Computed values

| compound | symmetry | system | method | remark | result |
|---|---|---|---|---|---|
| one Cr atom on a free-standing trigonal-prismatic (1H) MoTe₂ monolayer lacking one Te atom in the upper face and the Te atom directly beneath it | - | where the atom settles on the sheet | r²SCAN+rVV10 | - | net atomic charge of Cr from Bader analysis 0.62 e; Hirshfeld magnetic moment of Cr 4.19 μ_B; total magnetic moment 4 μ_B; shortest Cr–Mo distance d_min 2.74 angstrom |
| bare NiAl(110) | - | Cr atom (in C5CrO5; bonded to 5 C and O) of reacted Cr(CO)6 (split into C5CrO5 (on Al and Ni) and CO (on Ni)), coverage 1.08 per nm² | r²SCAN on r²SCAN+rVV10 geometries | other products may be lower | Cr Bader charge (ground state) 1.23 e; Bader charge on core-ionised Cr, counting the hole's positive charge 1.00 e; extra electrons in the adsorbate's Bader volumes with the core hole relative to the ground state (overestimate of charge transfer) 0.86 |
| Cr single atom + V_S(top) in free-standing 1T-SnS₂ monolayer | - | at the site where it settles coming from above | r²SCAN+rVV10 | - | net atomic charge of Cr from Bader analysis 1.04 e; Hirshfeld magnetic moment of Cr 2.80 μ_B; total magnetic moment 2 μ_B; shortest Cr–S distance d_min 2.32 angstrom; shortest Cr–Sn distance d_min 2.56 angstrom |
| Cr adatom on a free-standing graphene sheet with a C monovacancy edged by 3 N dopants, one on each rim site | - | where the atom settles on the sheet | r²SCAN+rVV10 | - | net atomic charge of Cr from Bader analysis 1.22 e; Hirshfeld magnetic moment of Cr 3.66 μ_B; total magnetic moment 4 μ_B; shortest Cr–N distance d_min 1.91 angstrom |
| one Cr atom on free-standing monolayer 1T-PtSe2 with one Pt vacancy | - | where it lands from above | r²SCAN+rVV10 | the atom pulls one of the sheet's from its place | net atomic charge of Cr from Bader analysis 1.24 e; Hirshfeld magnetic moment of Cr 2.97 μ_B; total magnetic moment 2 μ_B; shortest Cr–Se distance d_min 2.54 angstrom |
| single Cr atom on freestanding monolayer 1H-WS₂ with one W and three adjacent S atoms removed from the upper face | - | at the site where it settles coming from above | r²SCAN+rVV10 | - | net atomic charge of Cr from Bader analysis 0.96 e; Hirshfeld magnetic moment of Cr 2.65 μ_B; total magnetic moment 2 μ_B; shortest Cr–S distance d_min 2.27 angstrom; shortest Cr–W distance d_min 2.86 angstrom |
| silver | Fm-3m | chromium on the silver sublattice at the γus configuration for (111) slip by 1/6[11-2] | r2SCAN | - | Bader charge on Cr at the site closest to the fault plane 0.74 e; d_min(Cr–X) at the site nearest the fault plane, X = any neighboring atom 2.83 angstrom; Bader charge on Cr in the bulk-like region far from the fault 0.74 e; shortest interatomic distance to Cr at a site far from the fault 2.896 angstrom; V_rel (far from the fault) -0.6 Å^3 |
| Cr single atom on defective free-standing 1H-MoSe₂ monolayer with a seven-atom vacancy (1 Mo + its 6 Se neighbours) | - | where the atom settles on the sheet | r²SCAN+rVV10 | - | net atomic charge of Cr from Bader analysis 0.65 e; Hirshfeld magnetic moment of Cr 3.95 μ_B; total magnetic moment 2 μ_B; shortest Cr–Se distance d_min 2.56 angstrom; shortest Cr–Mo distance d_min 2.83 angstrom |
| aluminum | Fm-3m | cleavage along a (111) plane doped with Cr at Al sites, 1 Cr per 4 primitive in-plane unit cells (planar density 3.63 × 10¹⁴ cm⁻²), electrically neutral cell, fracture plane between layers 2.30 Å apart, Cr inside the crystal before fracture | r2SCAN | - | q_Bader(Cr) -0.03 e; closest Cr-Al contact 2.783 angstrom; μ(Cr) 2.87 μ_B; dilation normal to the plane of the sheet -0.05 angstrom |
| RuAl | Pm-3m | Cr on Al's site at the antiphase boundary on (112), with a shift of 1/2[11-1], after sliding sideways from the ideal structure | r2SCAN | this method probably overstates the magnetism | Bader charge on Cr at the site closest to the fault plane 0.59 e; d_min(Cr–X) at the site nearest the fault plane, X = any neighboring atom 2.506 angstrom; Bader charge on Cr in the bulk-like region far from the fault 0.92 e; shortest interatomic distance to Cr at a site far from the fault 2.577 angstrom; V_rel (far from the fault) -0.1 Å^3 |
| lone chromium atom on a free-standing one-layer 1T-TiS₂ membrane with two S vacancies, one in each face and as near each other as possible | - | where the atom settles on the sheet | r²SCAN+rVV10 | - | net atomic charge of Cr from Bader analysis 0.90 e; Hirshfeld magnetic moment of Cr 4.11 μ_B; total magnetic moment 0 μ_B; shortest Cr–S distance d_min 2.42 angstrom; shortest Cr–Ti distance d_min 2.83 angstrom |
| one Cr atom on free-standing monolayer h-BN with a six-atom hole (one ring) | - | where the atom settles on the sheet | r²SCAN+rVV10 | - | net atomic charge of Cr from Bader analysis 1.00 e; Hirshfeld magnetic moment of Cr 4.51 μ_B; total magnetic moment 4 μ_B; shortest Cr–N distance d_min 1.97 angstrom |
| Cr single atom on defective free-standing 1H-WSe₂ monolayer with a seven-atom vacancy (1 W + its 6 Se neighbours) | - | where the atom settles on the sheet | r²SCAN+rVV10 | - | net atomic charge of Cr from Bader analysis 0.65 e; Hirshfeld magnetic moment of Cr 3.99 μ_B; total magnetic moment 0 μ_B; shortest Cr–W distance d_min 3.07 angstrom |
| one Cr atom on a free-standing InSe monolayer missing one Se atom from its upper face | - | adsorption site on approach from below | r²SCAN+rVV10 | - | net atomic charge of Cr from Bader analysis 0.83 e; Hirshfeld magnetic moment of Cr 3.98 μ_B; total magnetic moment 4 μ_B; shortest Cr–Se distance d_min 2.44 angstrom; shortest Cr–In distance d_min 2.64 angstrom |
| Cr adatom on a free-standing 1H-MoS₂ monolayer containing a single top-layer S vacancy | - | adsorption site on approach from below | r²SCAN+rVV10 | - | net atomic charge of Cr from Bader analysis 0.95 e; Hirshfeld magnetic moment of Cr 4.27 μ_B; total magnetic moment 4 μ_B; shortest Cr–S distance d_min 2.37 angstrom; shortest Cr–Mo distance d_min 2.90 angstrom |
| one Cr atom on defect-free freestanding single-layer 1T-HfS₂ | - | where the atom settles on the sheet | r²SCAN+rVV10 | - | net atomic charge of Cr from Bader analysis 0.99 e; Hirshfeld magnetic moment of Cr 3.96 μ_B; total magnetic moment 4 μ_B; shortest Cr–S distance d_min 2.33 angstrom; shortest Cr–Hf distance d_min 3.15 angstrom |